Computed values

ordered GaP0.8Sb0.2 [Imm2, orthorhombic] | GGA-PBE | electron effective mass 0.07 mₑ
ordered Ga0.75Al0.25As [Pm, monoclinic] | GGA-PBEsol | electron effective mass 0.05 mₑ
ordered Ba0.75Sr0.25Cl2 [Pm-3m, cubic] | LDA | electron effective mass 0.44 mₑ
GeCN2O [Cc] | GGA-PBEsol | electron effective mass 0.76 mₑ
AlGaH6 [Imma] | GGA-PBEsol | electron effective mass 0.37 mₑ
Mg5CdTe5Se [P31m] | GGA-PBE | electron effective mass 0.16 mₑ
LaScTa2O8 [C222, orthorhombic] | GGA-PBEsol (remark: doubtful) | electron effective mass 0.47 mₑ
YLuSiGeO7 [P1] | GGA-PBEsol | electron effective mass 0.45 mₑ